DFT results

formula & system & method & remark & result \\
\hline
P on Si's site with added H near the interface of HfO2/SiO2 on Si0.75Ge0.25(001) strained to Si & 7.3 Å into the Si0.75Ge0.25 from interface 1, the upper (001) face of Si0.75Ge0.25 against SiO2 & HSE06 & one site in one model; a metastable level; the passivant doesn't stay bonded at the defect; this method missed its lab check & +2/+1 CTL relative to the Si₀.₇₅Ge₀.₂₅ VBM 0.28 eV \\
interstitial hydrogen near the SiO₂-on-Si₀.₇₅Ge₀.₂₅(110) interface, Si₀.₇₅Ge₀.₂₅ strained to Si & depth 0.2 Å in Si₀.₇₅Ge₀.₂₅ (interface 1), 1-fold Si coordination for q = +1, 1-fold for q = -1 & r2SCAN & one site in one model; its rebonding leaves an atom further out short of a bond; its depth differs with its charge; the same calculation in HSE06 missed its lab check & +1/-1 CTL relative to the Si₀.₇₅Ge₀.₂₅ VBM 0.41 eV \\